Q: What does r²SCAN give for Ti3W2MoC6 (space group #166)?
A: The energy of formation is -0.57 eV/atom.

Q: What does r²SCAN give for Rb4Ga4Ge19 (space group P-43n)?
A: The energy of formation is -0.19 eV/atom.